formula & space group & case & functional & remark & result \\
\hline
BAs & F-43m & in compression along [100], other stresses relaxed & HSE06 on r2SCAN geometries & not checked against measurements & ideal compressive strength (estimated at r2SCAN's peak strain) 34.4 GPa \\
RuSi & Pm$\bar{3}$m & in compression along [110], other stresses relaxed & RPBE & not checked against measurements; in r2SCAN an instability sets in before the peak & ideal compressive strength (first peak of the true stress) 37.2 GPa; engineering compressive strain at the peak stress 13.1 % \\
ZnO & P63mc & wurtzite structure, in compression along [0001], other stresses relaxed & DFT-r2SCAN & not checked against measurements & ideal compressive strength (first peak of the true stress) 7.46 GPa; engineering compressive strain at the peak stress 8 %; ratio of the ideal strength to the Young's modulus 0.051 \\
AsIn & F$\bar{4}$3m & in compression along [100], other stresses relaxed & RPBE & not checked against measurements & ideal compressive strength (first peak of the true stress) 5.13 GPa; engineering compressive strain at the peak stress 22 % \\